Crystal & Symmetry & Case & Theory & Remark & Result \\
\hline
GaN (gallium(III) nitride) & - & defect pair of the nitrogen vacancy and an arsenic dopant on a nitrogen site (V$_\text{N}$–As$_\text{N}$), charge 0, spin 1/2, about Cs symmetry, nucleus: Ga with 4 N at 1.94 to 1.95 Å, 3.2 Å from the atom with the most spin, mean of 2 alike & HSE06 & - & ⁶⁹Ga quadrupole coupling constant -2.69 MHz; nuclear quadrupole coupling asymmetry η 0.73; atomic spin population (Voronoi partitioning) 0.006 electrons; atomic s spin population ρ$_{s}$ (PAW sphere) 0.002 electrons; PAW-sphere p spin population of the atom 0.003 electrons; integrated d spin density inside the atomic PAW sphere 0.001 electrons \\
InGaZnO$_{4}$ (IGZO) & P2/m & cobalt dopant on a gallium site (Co$_\text{Ga}$), Ga and Zn ordered in rows, charge +1, spin 3/2, about Cs symmetry, nucleus: Ga with 5 O at 1.86 to 2.14 Å, 3.32 Å from the atom with the most spin, mean of 2 alike & r2SCAN on HSE06 geometries & the ground state is unsure; the sign means little, as η is near 1 & ⁶⁹Ga quadrupole coupling constant -9.61 MHz \\
β-Ga2O3 & C2/m & interstitial N, charge +2, spin 1/2, about C1 symmetry, nucleus: Ga with 6 O at 1.90 to 2.05 Å, 2.77 Å from the atom with the most spin & r2SCAN on HSE06 geometries & - & ⁶⁹Ga quadrupole coupling constant 7.43 MHz; atomic spin population (Voronoi partitioning) 0.015 electrons \\